Task: estimate the r²SCAN+rVV10 result for a surface O atom (bonded to Hf, and to N of the adsorbate; 0.4 Å above the adsorbate-free surface's top heavy atom; one of 2 alike) beside reacted NF3 (split into N (on O) and 3 × F (on Hf)) on clean (001) face of HfO<sub>2</sub> in the monoclinic phase (surface concentration Γ = 0.95 nm⁻²) (remark: the surface is metastable, as it has a lower form; other products may be lower).
Answer: bond length O-Hf 2.09 Å and bond length O-N (to the adsorbate) 1.28 Å